compound  system  theory  remark  nearest-neighbor distance d<sub>NN</sub> of the projectile at 1 fs [Å]  nearest-neighbor distance d<sub>NN</sub> of the projectile at 6 fs [Å]  nearest-neighbor distance d<sub>NN</sub> of the projectile at 11 fs [Å]  nearest-neighbor distance d<sub>NN</sub> of the projectile at 16.2 fs [Å]  nearest-neighbor distance d<sub>NN</sub> of the projectile at 22 fs [Å]  nearest-neighbor distance d<sub>NN</sub> of the projectile at 42 fs [Å]
bare Si(100), with buckled dimers (p(2×2))  one impact of a neutral 35 eV Ar atom, incident along the normal, aimed at a point 0.1 Å from the highest Si atom, on a line that passes 0.10 Å from Si at the top and 1.82 Å from Si 1.4 Å below the top, slab at 0 K, depths below the host's highest atom, negative above it  r2SCAN molecular dynamics  one trajectory, not a mean  3.78  3.13  2.49  1.87  1.44  2.81